First-principles data

With r2SCAN, we obtain for AlZnPd$_{4}$Hf$_{2}$ [P-3m1] a ħω_p of 4.77 eV, an rms Fermi velocity ⟨v_F²⟩^(1/2) of 5.03 ×10⁵ m/s, a resistivity–mean free path product (ρλ) of 11.7 ×10⁻¹⁶ Ω m², a ħω_p,min of 4.03 eV, a maximum plasma energy ħω_p of 5.10 eV and a resistivity–mean free path product along the best axis of 10.5 ×10⁻¹⁶ Ω m².